Calculated properties

r²SCAN+rVV10 predicts that BAsO$_{3}$ [R3, rhombohedral] has a formation energy from the elements of -1.86 eV/atom.
r2SCAN predicts that Cu$_{2}$Sn$_{2}$Si$_{3}$P$_{6}$ [I-42m, tetragonal] has an incompressibility of 33 GPa.
r2SCAN gives Sc2TcCu [Fm-3m] a mean atomic volume of 16.7 Å^3/atom.
r2SCAN gives ZnSc$_{6}$N$_{4}$ [I4/mmm, tetragonal] a calculated density of 4.32 g cm⁻³, a formation energy with respect to competing phases of 49 meV per atom, an atomization energy per atom of 5.72 eV/atom and a DOS at the Fermi level of 0.34 per eV per atom.
r2SCAN predicts that LuBiB15C11N15H26Te3 [P1] has an electronic dielectric permittivity ε$_{el}$ (r2SCAN meta-GGA) of 4.86.
r2SCAN predicts that a (110)-oriented surface of ordered Hg$_{0.25}$Cd$_{0.75}$ [Pm-3m, cubic] has an electron work function of 4.02 eV.
PBEsol gives BiAuTe2 [R3m] a shear elastic modulus of 10 GPa and an elastic modulus (E) of 27 GPa.
r2SCAN predicts that a (331)-oriented surface of ScIr$_{2}$In [Fm-3m, cubic] has a surface energy γ of 1.95 J m-2.